At the rev-vdW-DF2 level, atomically adsorbed chlorine on O-covered RuAl(100) (Al-terminated, initial O coverage 20.5 per nm²) (surface cell area 1.07 nm²) (remark: the surface itself rearranges; the layer rearranges into a lower form than its reference; may include a further rebuilding of the surface) shows a net Bader charge on the adsorbate of -0.79 e, a work function change on adsorption of 0.13 eV and a highest harmonic wavenumber of the adsorbate of 290 cm-1.

According to transition-state theory on PBEsol, an isolated Cu adatom on Ru(0001) with 25% Cr in the top layer (remark: not checked against measurements; the added element's arrangement is assumed) has a rate per path of hopping in the easiest direction (25 °C) of 5.5e+09 s⁻¹, a rate per path of hopping in the easiest direction (100 °C) of 1.8e+10 s⁻¹ and a rate per path of hopping in the easiest direction (250 °C) of 6.9e+10 s⁻¹.

At the r2SCAN with spin–orbit coupling level, Sr3Au2 (R-3) (r2SCAN structure) shows a product ρλ of resistivity and mean free path (constant mean free path, along a) of 53.5 ×10⁻¹⁶ Ω m², a product ρλ of resistivity and mean free path (constant mean free path, along c) of 34.7 ×10⁻¹⁶ Ω m² and a product ρλ of resistivity and mean free path (constant mean free path, from the conductivity's mean over directions) of 45.3 ×10⁻¹⁶ Ω m².

According to HISS, a C dangling bond (backed by three C) near the interface of SiO2 on diamond(111) (0.7 Å into the diamond from interface 1, total charge 0, reaction: C• + H2 → C-H + H) (remark: one path at one site in one model; not checked against measurements) has an energy of the initial state relative to the neutral dangling bond alone and H2 in the gas of 0.05 eV, an energy of the transition state relative to the neutral dangling bond alone and H2 in the gas of 0.72 eV, an energy of the final state relative to the neutral dangling bond alone and H2 in the gas of 0.04 eV and a reaction energy from separated reactants to separated products of -0.01 eV.